DFT results

formula & symmetry & method & remark & ΔHf [eV/atom] \\
\hline
cubic lanthanum monoxide (LaO) & No. 217 & SOGGA & - & -2.78 \\
hexagonal TiCuIn & No. 194 & vdW-DF-C09 & - & -0.10 \\
rhombohedral ordered Cs₁.₅Li₁.₅Bi & No. 166 & SCAN+rVV10 & - & -0.52 \\
orthorhombic Na₄AgI₅ & No. 71 & PET-MAD-S 1.6 (machine-learned potential) & - & -1.36 \\
tetragonal Mg₃GeSe₄ & No. 121 & WC & - & -0.88 \\
tetragonal ordered Li₀.₅K₁.₅S & No. 115 & DFT (LDA) & doubtful: it includes the strain energy of another functional's geometry & -1.11 \\
Cs3RbNa2Sb2 & P3m1 & DFT (PBEsol) & - & -0.43 \\
orthorhombic ordered YNi₄Sn₀.₅Ge₀.₅ & No. 71 & PET-OMat-S (machine-learned potential) & - & -0.44 \\
rhombohedral ordered Cd₀.₇₅Zn₀.₂₅Te & No. 160 & rMS-RPBEl & doubtful: it includes the strain energy of another functional's geometry & -0.44 \\
monoclinic Cd₃SbBr₂Cl & No. 6 & DFT (r2SCAN) & - & -0.79 \\
trigonal ZrAg₅O₃ & No. 157 & DFT (PBEsol) & - & -0.79 \\
trigonal TaMo₃C₂N₂ & No. 156 & DFT (LDA) & doubtful: it includes the strain energy of another functional's geometry & -0.69 \\
rhombohedral HgZn₅S₄Te₂ & No. 146 & PET-MAD-S 1.6+D3(BJ) (machine-learned potential) & - & -0.73 \\
hexagonal Hf₂ZrRuN₄ & No. 187 & r²SCAN+D3(BJ)-ATM+SOC & - & -1.11 \\
YCuAg & Cmcm & hybrid DFT (HSE06) & - & -0.25 \\
trigonal Sc₃HfAl₈ & No. 156 & MACE-MPA-0 (machine-learned potential) & - & -0.47 \\